According to r²SCAN, the (10-10) face of lambda-MoFe2 (top layer Mo2Fe, then 2 Fe) has a tensile surface stress averaged over directions of 1.6 N/m.
According to r²SCAN, the (10-1) face of Sc6PTe3Se2 in C2/m (top layer Sc, then 2 Sc) has a tensile surface stress averaged over directions of 1.8 N/m.
At the r²SCAN level, the (010) face of Ti3AlO in Cmcm (top layer a half-occupied layer of O, then Ti) shows a tensile surface stress averaged over directions of 0.3 N/m.
At the r²SCAN level, the (001) surface of MoAs2 in C2/m (ending in As over Mo) shows a tensile surface stress averaged over directions of 2.6 N/m.